When In4NP2As in I-42m is calculated with GFN1-xTB (tight binding) (remark: doubtful: a label or description may not fit the structure that was computed), the energy relative to the Pmm2 ordering with 29% unlike pairs is 1.660 meV atom⁻¹.

We ran r²SCAN+SOC on Mo2WGe2 in P4/mbm and found that its electronic density of states near the Fermi level (within about 0.2 eV) is 0.726 states/eV per atom.

We ran r2SCAN on Na3TaF8 (sodium octafluorotantalate) in C2/c (under 6 GPa pressure) and found that its distance from tantalum to the furthest atom in its first coordination sphere is 2.042 Å and its relative volume change is -8.626 %.

When Ta3Ru in Pm-3n is calculated with HSE06, the calculated bandgap is 0.00 eV.